Calculated properties

α-cristobalite SiO2(101) with 4.9 single silanols per nm², band of the Si-O stretch of O bonded to Hf and Si (mixed with the Hf-O stretch of O bonded to Hf and Si; one mode per cell) at the reacting site after the step O-Hf(OMe)3* + H2S → O-Hf(OMe)2(SH)* + MeOH (earlier: Hf(OMe)4 monomer binds at O-H and loses OMe as MeOH), 1.6 nm² cell
functional: DFT (PBEsol)
remark: such values missed their lab check in r2SCAN+rVV10; the product may have lower forms
ω_harm: 1032 cm⁻¹